Calculated properties

Sr2TiO3F2 (space group P4/nmm, #129) | r2SCAN | high-frequency dielectric constant ε_∞ 3.40 | ionic permittivity 14.5 | index of refraction 1.84 | birefringence 0.148 | reflectance R (hν < E_g) 0.088 | electronic dipole polarizability 11.9 Å³ per formula unit
layered LiCoO2 (space group R-3m) | r2SCAN+U | high-frequency dielectric constant ε_∞ 5.29 | ionic permittivity 6.96 | index of refraction 2.30 | birefringence 0.553 | reflectance R (hν < E_g) 0.155 | electronic dipole polarizability 4.47 Å³ per formula unit
bismuth cobalt oxide (Bi3CoO7) (space group Ama2, #40) | HSE06 | high-frequency dielectric constant ε_∞ 7.00 | index of refraction 2.64 | birefringence 0.177 | reflectance R (hν < E_g) 0.204 | electronic dipole polarizability 23.1 Å³ per formula unit
copper beryllium gallium sulfide (CuBe2GaS4) (space group I-42m, #121) | HSE06 | high-frequency dielectric constant ε_∞ 5.58 | index of refraction 2.36 | birefringence 0.019 | reflectance R (hν < E_g) 0.164 | electronic dipole polarizability 19.0 Å³ per formula unit
Mn(SO2)2(AsF6)2 (space group Fdd2, #43) | r2SCAN+U and HSE06 | high-frequency dielectric constant ε_∞ 2.07 | ionic permittivity 2.34 | index of refraction 1.44 | birefringence 0.035 | reflectance R (hν < E_g) 0.032 | electronic dipole polarizability 19.3 Å³ per formula unit
Pd(AsF6)2 (space group P-1, #2) | HSE06 | high-frequency dielectric constant ε_∞ 2.24 | index of refraction 1.50 | birefringence 0.097 | reflectance R (hν < E_g) 0.039 | electronic dipole polarizability 13.3 Å³ per formula unit
Ba2La2NiW2O12 (space group R-3m, #166) | r2SCAN+U and HSE06 (remark: has imaginary modes) | high-frequency dielectric constant ε_∞ 4.45 | index of refraction 2.11 | birefringence 0.087 | reflectance R (hν < E_g) 0.127 | electronic dipole polarizability 32.3 Å³ per formula unit | highest polar LO phonon frequency 860 cm^-1
MoTe2O7 (space group P21/c) | r2SCAN | high-frequency dielectric constant ε_∞ 4.39 | ionic permittivity 11.7 | index of refraction 2.10 | birefringence 0.137 | reflectance R (hν < E_g) 0.125 | electronic dipole polarizability 19.0 Å³ per formula unit
barium vanadium tungsten oxide (BaVWO6) (space group C2, #5) | HSE06 | high-frequency dielectric constant ε_∞ 4.07 | index of refraction 2.02 | birefringence 0.355 | reflectance R (hν < E_g) 0.114 | electronic dipole polarizability 16.0 Å³ per formula unit
BaCu(SeO3)2 (space group Pmn2_1, #31) | HSE06 | high-frequency dielectric constant ε_∞ 3.26 | index of refraction 1.81 | birefringence 0.049 | reflectance R (hν < E_g) 0.083 | electronic dipole polarizability 16.2 Å³ per formula unit
Mn2(PO4)(P2O7) (space group P-1, #2) | HSE06 | high-frequency dielectric constant ε_∞ 3.65 | index of refraction 1.91 | birefringence 0.204 | reflectance R (hν < E_g) 0.098 | electronic dipole polarizability 21.4 Å³ per formula unit
Sr2MnO3F (space group P4/nmm, #129) | r2SCAN+U and HSE06 | high-frequency dielectric constant ε_∞ 3.65 | ionic permittivity 12.1 | index of refraction 1.91 | birefringence 0.170 | reflectance R (hν < E_g) 0.098 | electronic dipole polarizability 10.8 Å³ per formula unit
potassium hexabromoselenate(IV) (space group P4/mnc, #128) | r2SCAN and r2SCAN+rVV10 (remark: has imaginary modes) | high-frequency dielectric constant ε_∞ 4.48 | ionic permittivity 5.15 | index of refraction 2.12 | birefringence 0.053 | reflectance R (hν < E_g) 0.128 | electronic dipole polarizability 35.4 Å³ per formula unit
iron palladium platinum oxide (FePdPt2O6) (space group Cmmm, #65) | HSE06 | high-frequency dielectric constant ε_∞ 7.28 | index of refraction 2.70 | birefringence 0.156 | reflectance R (hν < E_g) 0.211 | electronic dipole polarizability 18.1 Å³ per formula unit
iron titanium trioxide (space group Cc, #9) | HSE06 | high-frequency dielectric constant ε_∞ 5.59 | index of refraction 2.36 | birefringence 0.194 | reflectance R (hν < E_g) 0.164 | electronic dipole polarizability 7.60 Å³ per formula unit [experimental value: FeTiO3 (ilmenite, R-3): refractive index = 2.7 (at 589 nm, in the basal plane)]
ZnO (space group P63mc) | r2SCAN | high-frequency dielectric constant ε_∞ 4.48 | ionic permittivity 4.74 | index of refraction 2.12 | birefringence 0.001 | reflectance R (hν < E_g) 0.128 | electronic dipole polarizability 3.03 Å³ per formula unit [experimental value: ZnO (wurtzite, P63mc): electronic permittivity = 3.7 (298 K); ZnO (zincite, P63mc): refractive index = 2, size of the birefringence = 0.016 (at 589 nm, uniaxial positive)]
AsS2 (space group C2/m) | r2SCAN and r2SCAN+rVV10 (remark: has imaginary modes) | high-frequency dielectric constant ε_∞ 12.2 | index of refraction 3.49 | birefringence 1.537 | reflectance R (hν < E_g) 0.308 | electronic dipole polarizability 12.2 Å³ per formula unit | highest polar LO phonon frequency 400 cm^-1
antifluorite dilithium selenide | HSE06 | high-frequency dielectric constant ε_∞ 4.05 | index of refraction 2.01 | birefringence 0.000 | reflectance R (hν < E_g) 0.113 | electronic dipole polarizability 6.45 Å³ per formula unit
SrMgSi2P4 (space group I-4) | HSE06 | high-frequency dielectric constant ε_∞ 8.59 | index of refraction 2.93 | birefringence 0.167 | reflectance R (hν < E_g) 0.241 | electronic dipole polarizability 29.7 Å³ per formula unit
silver nickel fluoride (AgNiF5) (space group C2/c, #15) | r2SCAN+U and HSE06 | high-frequency dielectric constant ε_∞ 4.32 | ionic permittivity 1.70 | index of refraction 2.08 | birefringence 0.969 | reflectance R (hν < E_g) 0.123 | electronic dipole polarizability 11.6 Å³ per formula unit
Zn3SeS2 (space group Cc, #9) | HSE06 | high-frequency dielectric constant ε_∞ 5.44 | index of refraction 2.33 | birefringence 0.002 | reflectance R (hν < E_g) 0.160 | electronic dipole polarizability 17.6 Å³ per formula unit
bismuth zinc tantalum oxide (Bi3Zn2Ta3O14) (space group R-3m, #166) | HSE06 | high-frequency dielectric constant ε_∞ 5.47 | index of refraction 2.34 | birefringence 0.076 | reflectance R (hν < E_g) 0.161 | electronic dipole polarizability 40.4 Å³ per formula unit
C8H2Mn2O6 (space group R-3, #148) | HSE06 | high-frequency dielectric constant ε_∞ 1.94 | index of refraction 1.39 | birefringence 0.084 | reflectance R (hν < E_g) 0.027 | electronic dipole polarizability 26.4 Å³ per formula unit
potassium copper vanadium selenide (K2CuVSe4) (space group Fddd, #70) | HSE06 | high-frequency dielectric constant ε_∞ 5.32 | index of refraction 2.31 | birefringence 0.406 | reflectance R (hν < E_g) 0.156 | electronic dipole polarizability 30.1 Å³ per formula unit